Calculated properties

| crystal | case | method | remark | energy relative to the polar orthorhombic Pca2_1 film [meV per formula unit] |
|---|---|---|---|---|
| vacancy-compensated Mg-doped HfO$_2$ (monoclinic, P21/c) with 3.12% Mg on cation sites and 1.56% vacancies on O sites | clamped to the polar phase's (001) plane at +3% biaxial strain, in its own lowest orientation, one quasi-random Hf31MgO63 cell | r2SCAN+rVV10 | not checked against measurements | -110.9 |
| vacancy-compensated Mg-doped Hf$_{0.5}$Zr$_{0.5}$O$_2$ (monoclinic, P21/c) with 3.12% Mg on cation sites and 1.56% vacancies on O sites | clamped to the polar phase's (111) plane at +2% biaxial strain, in its own lowest orientation, one quasi-random Zr16Hf15MgO63 cell | HSE06 on r2SCAN+rVV10 geometries | not checked against measurements | -8.7 |
| monoclinic Hf$_{0.5}$Zr$_{0.5}$O$_2$, space group P21/c, with Ge substituted on 6.25% of the cation sublattice | clamped to the polar phase's (111) plane at -2% biaxial strain, in its own lowest orientation, one quasi-random Hf15Zr15Ge2O64 cell | r2SCAN+rVV10 | not checked against measurements; the monoclinic phase is strongly distorted | -24.7 |
| P42/nmc-phase Hf$_{0.5}$Zr$_{0.5}$O$_2$ (tetragonal) | clamped to the polar phase's (001) plane at +1% biaxial strain, in its own lowest orientation, one quasi-random Hf16Zr16O64 cell | PBEsol | the same calculation in r2SCAN+rVV10 missed its lab check | 59.7 |
| La-doped antipolar orthorhombic Pbca Hf$_{0.5}$Zr$_{0.5}$O$_2$ with 6.25% La on the cation sites and 1.56% charge-compensating O vacancies on the O sites | clamped to the polar phase's (111) plane at -1% biaxial strain, in its own lowest orientation, one quasi-random Hf15Zr15La2O63 cell | r2SCAN | not checked against measurements | -5.2 |
| Pca2₁ ZrO$_2$ with 3.12% Ca on cation sites, compensated by vacancies on 1.56% of O sites | clamped to the polar phase's (111) plane at -2% biaxial strain, in its own lowest orientation, one quasi-random Zr31CaO63 cell | HSE06 on r2SCAN+rVV10 geometries | not checked against measurements | 0.0 |
| antipolar orthorhombic (Pbca) ZrO2 with Y on 6.25% of the cation sites and compensating vacancies on 1.56% of the O sites | clamped to the polar phase's (001) plane at +2% biaxial strain, in its own lowest orientation, one quasi-random Zr30Y2O63 cell | PBEsol | not checked against measurements | -15.6 |
| tetragonal (P42/nmc) Hf0.5Zr0.5O2 with Y on 6.25% of the cation sites and compensating vacancies on 1.56% of the O sites | clamped to the polar phase's (001) plane at -3% biaxial strain, in its own lowest orientation, one quasi-random Hf15Zr15Y2O63 cell | r2SCAN+rVV10 | this method missed its lab check | -10.6 |
| antipolar orthorhombic (Pbca) ZrO2 with Gd on 6.25% of the cation sites and compensating vacancies on 1.56% of the O sites | clamped to the polar phase's (001) plane at 0% biaxial strain, in its own lowest orientation, one quasi-random Zr30Gd2O63 cell | PBEsol | not checked against measurements | -4.0 |
| ZrO$_2$ in the tetragonal P42/nmc structure with Mg replacing 3.12% of the cations, charge-balanced by vacancies on 1.56% of the O sites | clamped to the polar phase's (111) plane at -1% biaxial strain, in its own lowest orientation, one quasi-random Zr31MgO63 cell | r2SCAN+rVV10 | this method missed its lab check | 11.2 |
| antipolar orthorhombic (Pbca) HfO2 with uncompensated vacancies on 1.56% of the O sites | clamped to the polar phase's (111) plane at +2% biaxial strain, in its own lowest orientation, Hf32O63 cell | r2SCAN | not checked against measurements | -4.8 |
| vacancy-compensated Ga-doped Hf$_{0.5}$Zr$_{0.5}$O$_2$ (monoclinic, P21/c) with 6.25% Ga on cation sites and 1.56% vacancies on O sites | clamped to the polar phase's (001) plane at -1% biaxial strain, in its own lowest orientation, one quasi-random Hf15Zr15Ga2O63 cell | LDA | not checked against measurements | -28.6 |
| Pca2₁ Hf$_{0.5}$Zr$_{0.5}$O$_2$ with 6.25% Gd on cation sites, compensated by vacancies on 1.56% of O sites | clamped to the polar phase's (001) plane at -1% biaxial strain, in its own lowest orientation, one quasi-random Hf15Zr15Gd2O63 cell | PBEsol | not checked against measurements | 0.0 |
| ZrO$_2$ in the tetragonal P42/nmc structure with Sc replacing 6.25% of the cations, charge-balanced by vacancies on 1.56% of the O sites | clamped to the polar phase's (111) plane at +2% biaxial strain, in its own lowest orientation, one quasi-random Zr30Sc2O63 cell | HSE06 on r2SCAN+rVV10 geometries | the same calculation in r2SCAN+rVV10 missed its lab check; the tetragonal cell is distorted, and is tetragonal only on average | 4.0 |
| P42/nmc tetragonal HfO$_2$ containing 6.25% cerium on the metal sites | clamped to the polar phase's (001) plane at -2% biaxial strain, in its own lowest orientation, one quasi-random Hf30Ce2O64 cell | PBEsol | the same calculation in r2SCAN+rVV10 missed its lab check | 50.2 |
| antipolar orthorhombic (Pbca) HfO2 with Al on 6.25% of the cation sites and compensating vacancies on 1.56% of the O sites | clamped to the polar phase's (001) plane at 0% biaxial strain, in its own lowest orientation, one quasi-random Hf30Al2O63 cell | r2SCAN+rVV10 | not checked against measurements | -1.9 |